Calculated properties

compound	symmetry	theory	remark	average Fermi velocity [10⁵ m/s]
Ti3Sn	Pm-3m, No. 221	DFT-LDA	doubtful	1.997